When the recoil ejection of HfF from the surface of rearranged form of amorphous HfO2 with F, then modified (O replaced by 2 F: 3.3 per nm²) (1.19 nm² cell, 0 K, one simulation of a 15.9 eV kick along the outward normal to the whole HfF unit, which is anchored by 6 Hf-F bonds and whose Hf sits 1.82 Å below the top atom) is calculated with r²SCAN molecular dynamics (remark: may be off, as the trajectory didn't conserve energy well; a learned potential made the glass), the potential energy change at 14.51 fs is 1.49 eV, the potential energy change at 26.91 fs is 3.51 eV, the potential energy change at 43.34 fs is 5.32 eV, the potential energy change at 65.4 fs is 5.29 eV, the potential energy change at 89.78 fs is 6.56 eV and the potential energy change at 115.8 fs is 8.17 eV.
When the reactant complex of the gas-phase oxidative addition NbHCp2 + Si2H6 → NbH(SiH3)2Cp2 (triplet multiplicity) is calculated with ωB97X-D3(BJ), the length of the Si-Si bond cleaved in the reaction is 2.33 Å, the MBO(Si–Si), bond broken by the reaction is 0.94, the Nb–Si distance for the shorter bond formed in the reaction is 4.00 Å, the niobium–silicon Mayer bond order for the shorter bond formed during the reaction is 0.04, the Nb–Si distance for the longer bond formed in the reaction is 4.15 Å and the MBO of the longer Nb–Si bond formed by the reaction is 0.02.
We ran transition-state theory with Eckart tunneling on PW6B95-D3(BJ)//ωB97X-D3(BJ) on the abstraction reaction Cu(iPr-amd) + O -> Cu(CH₃CH(CH₃)NC(CH₂)NCH(CH₃)CH₃) + OH (gas phase) (iPr-amd: N,N'-diisopropylacetamidinate) (remark: not checked against measurements; in ωB97M-V at 300 °C it's limited by collisions, so only an upper bound; overstated, as the saddle lies below the reactants; the pair may be trapped as a complex) and found that its log10 rate constant (cm3 molecule-1 s-1, 100 °C, high-P limit) is -9.2, its log10 rate constant (cm3 molecule-1 s-1, 200 °C, high-P limit) is -9.2, its log10 rate constant (cm3 molecule-1 s-1, 300 °C, high-P limit) is -9.1 and its log10 rate constant (cm3 molecule-1 s-1, 400 °C, high-P limit) is -9.1.
When the dissociation of adsorbed HI into adsorbed H and I on Ir(111) with 7.8 preadsorbed CO per nm² (simulation cell of 1.03 nm² in the surface plane) is calculated with RPBE//rev-vdW-DF2 (remark: the layer rearranges into a higher form than its reference, and a lower one may exist; any barrier to entering the layer is left out; the saddle is mainly another motion than the bond's breaking), the TS energy vs. gas-phase reactant is 0.86 eV.
When a Nb–F defect pair (Nb_Zr–Fᵢ) in m-zirconium(IV) oxide (charge 0, atom: Nb with 7 O at 1.92 to 2.30 Å, part of the defect) is calculated with PBEsol ΔSCF on r²SCAN geometries (remark: such values missed their lab check, which had only other elements), the Nb 3d core-level binding energy shift relative to substitutional Nb on the Zr site in charge state +1 is -0.28 eV.
When the band of the bend of CH bonded to two C and Hf (mixed with the C-C stretch of CH bonded to two C and Hf; the 3rd highest in wavenumber of 6 such; 4 modes per cell) at the reacting site after the step O-H* + HfCp2Me2 → O-Hf(C5H5)2Me* + CH4 on α-cristobalite SiO₂(101) surface with 4.9 single silanol groups per nm² (lateral cell size 1.6 nm²) is calculated with r²SCAN+rVV10 (remark: such values missed their lab check in r2SCAN+rVV10; the product may have lower forms), the intensity-weighted band center in the harmonic approximation is 1085 cm-1 and the harmonic wavenumber ν̃ of the deuterated analogue (D instead of H) is 826 cm-1.
When an O atom (bonded to 2 In and 2 Zn; 3.72 Å from the defect) at an O vacancy (charge 0; the missing O was bonded to 1 In and 2 Ga; nearest metals In at 1.6 Å, Ga at 1.8 Å, Ga at 2.1 Å, In at 2.9 Å and In at 3.6 Å) in a-In–Ga–Zn–O with cation ratio In:Ga:Zn = 2:3:1 is calculated with HSE06 on r²SCAN geometries (remark: such values missed their lab check; a learned potential made the glass), the C_Q(¹⁷O) is -1.92 MHz.
When the gas-phase dissociation Zr(vinyl)(NMe2)3⁺ (rearranged) → Zr(NMe2)3⁺ + C2H3 is calculated with ωB97M-V//ωB97X-D3(BJ) (remark: not checked against measurements), the dissociation energy at 0 K is 1.82 eV.
When the elementary step SiH₂I₂* → SiH₂I* + I* on the Co/Si-terminated CoSi(100) surface precovered by 1.3 iPr-amd nm⁻² (1.56 nm² cell, iPr-amd: N,N'-diisopropylacetamidinate) is calculated with rev-vdW-DF2 (remark: not checked against measurements), the ΔrE for separately adsorbed species is -1.04 eV.
When gaseous OsF6 (from the crystal with space group Pnma, 4 formula units per primitive cell) is calculated with r²SCAN on an unrelaxed geometry taken from a crystal, the energy gap E(S = 0) − E(S = 1) is 83 kJ/mol.
When a free-standing 1.24 nm thick (100) film of Nb3Al [Pm-3n] (9 atomic layers, both faces Al/Nb-terminated) is calculated with PBEsol on rescaled r²SCAN geometries (remark: this method missed its lab check on elements' work functions), the work function Φ is 4.27 eV.
When the reaction Sn-O + H2O → Sn-OH + H-O of one molecule with one Sn-O bond in amorphous SnO₂ network (for one 1.97 Å Sn–O bond selected for low product energy, attacked Sn coordinated by 5 O, leaving O by 2 Sn, Sn–O–Sn angle 142°) is calculated with transition-state theory on r²SCAN+rVV10 (remark: not checked against measurements; a learned potential made the glass; other bonds change too; may be several orders of magnitude too high; the search is unsure in glasses with a metal; the attacked bond doesn't fully break; no tunnelling or back reaction), the intrinsic rate constant at 25 °C with the molecule in place at the bond (log10 of the value in s⁻¹) is 7.1 and the log10(r/s⁻¹) for the per-bond rate r at 25 °C and an equilibrium gas pressure of 1 bar is 7.1.